First-principles data

Within r2SCAN+SOC, the AgInSn3 (001) surface (C2/m) (11.6 Å film) is found to have a work function Φ of 4.11 eV.
MgMn2O8 (P-3m1) was studied in HSEsol, where its m_e* equals 2.73 m₀.
Within PET-OMat-S (machine-learned potential), CsK4CuBi2 (R-3m) is found to have an elastic tensor component C44 of 2.09 GPa, a maximum phonon frequency at Γ (simulation cell) of 194.3 cm-1, an energy relative to the composition-weighted average of Cs5CuBi2 and K5CuBi2 in their R-3m forms of -1.247 meV per atom, a ν (Hill average) of 0.330, a polycrystalline P-wave velocity of 2.167 km/s and a polycrystalline transverse sound velocity of 1.092 km/s.
the Ba2HfOS3 (010) surface (Immm) (5.0 Å film) was studied in TM (remark: doubtful: it includes the strain energy of another functional's geometry), where its surface formation energy equals 0.64 J m-2.
Within EAM (force field), the ZrAuCu (11-20) surface (P-6m2) (6.7 Å film) is found to have a surface formation energy of 1.33 J m-2.
the TaRuRhGa (100) surface (I-4m2) (4.1 Å film) was studied in HISS, where its computed energy band gap equals 0.00 eV.
the La4Pd2Ag5 (100) surface (P2/m) (14.8 Å film) was studied in HISS (remark: doubtful: it includes the strain energy of another functional's geometry), where its surface formation energy equals 0.85 J m-2.
Within r2SCAN, the (100) surface of Zr2Ta2WC5 (C2/m) (13.8 Å film) is found to have a work function Φ of 4.26 eV.
Within PBEsol, Mg2CdZnO4 (Cm) is found to have a heat of formation of -1.93 eV per atom.
the Au2Ag6Sb (010) surface (Immm) (17.4 Å film) was studied in r2SCAN+rVV10, where its computed energy band gap equals 0.00 eV.
Within WC, Ga2TeS5 (P1) (remark: doubtful: it includes the strain energy of another functional's geometry) is found to have a heat of formation of -0.35 eV per atom.
Within PET-OMAD-S (machine-learned potential), Hg on the Zn site (Hg(Zn)) (next to 1 Pd and 9 Zn) in LaPdZn11 (P-1) (1 in 22) is found to have an energy of substitution of 0.21 eV.
The (11-20) surface of MgLa2HfO6 (R-3) (11.4 Å film) was studied in MS2, where its computed direct band gap equals 4.132 eV.
Within HSE12, the bismuth orthoniobate (001) surface (I4_1/a) (8.4 Å film) is found to have a CBM depth below vacuum of 3.77 eV.
Sb on the S site (Sb(S)) in Li2PbSnS2Se2 (C2) (1 in 8) was studied in HSE06, where its computed width of the largest electronic gap close to E_F equals 0.844 eV, its computed energy gap between occupied and unoccupied states equals 0.844 eV, its total spin magnetic moment of the cell equals 1 μ_B and its highest spin moment of any atom equals 0.484 μ_B.
Within MACE-MPA-0 (machine-learned potential), a neutral O monovacancy (V(O)) (site 2 of 2) in barium bismuth oxide (R3) (30-atom cell, from the pure elements) is found to have a formation energy of 1.15 eV.
A neutral Y-on-In antisite in a sheet of YInI6 (32-atom cell) was studied in HSE12s, where its CBM depth below vacuum equals 4.44 eV.
TaNb11 (Immm) was studied in r2SCAN+SOC, where its near-Fermi-level density of states (DOS, window half-width ≈ 0.4 eV) equals 1.379 states/eV per atom.
Within HSE06, rubidium metaarsenite (Pbcm) is found to have a computed width of the largest electronic gap close to E_F of 5.175 eV and a computed energy gap between occupied and unoccupied states of 5.175 eV.
the YbNi2Ge2 (100) surface (I4/mmm) (6.0 Å film) was studied in PBEsol, where its surface formation energy equals 1.56 J m-2.
Within HSE06, CoIn8 (P-62m) (remark: doubtful: it includes the strain energy of another functional's geometry) is found to have a heat of formation of 0.11 eV per atom.
Ba4SbBiO (I4mm) was studied in r2SCAN+D4, where its V/N equals 37.0 A^3/atom.
Within r2SCAN, La6Ru2Zn (C2/m) is found to have a smallest interatomic separation of 2.415 Å.
Within HSE06, the NiAgF2 (11-20) surface (R-3m) (7.3 Å film) (remark: doubtful: it includes the strain energy of another functional's geometry) is found to have a surface formation energy of 0.62 J m-2.